Calculated properties

Q: What does PET-MAD-S 1.6 (machine-learned potential) give for Ba6GeN2Te in No. 187 ((0001) in-plane biaxial strain of +1%)?
A: The energy relative to the unstrained cell is 1.362 meV/atom and the mean in-plane stress, positive in tension is 0.660 GPa.